First-principles data

PET-OMat-S (machine-learned potential) predicts that Mg$_2$SO (P4/mmm) (remark: doubtful: the cell and its end members may not have kept one structure) has a ΔH$_{mix}$ relative to MgO (Fm$\bar{3}$m) and MgS (Fm$\bar{3}$m) of 349.3 meV per atom. r²SCAN predicts that a neutral Na vacancy defect (VNa) (14-fold site) in Pt$_3$NaB (P6/mmm) (30-atom cell) has an avg. 1NN radial relaxation around the defect (+ outward, − inward) of -0.049 Å and a largest displacement of a host atom of 0.422 Å.